First-principles data

Task: estimate the r²SCAN result for tin at the (11-21)[1-100] symmetric tilt grain boundary in hcp ruthenium (substituting for Ru 3.2 Å from the boundary plane, one solute atom per 0.84 nm²) (remark: this method missed its lab check).
Answer: energy change on moving the solute from a substitutional site in bulk Ru to the segregation site -0.04 eV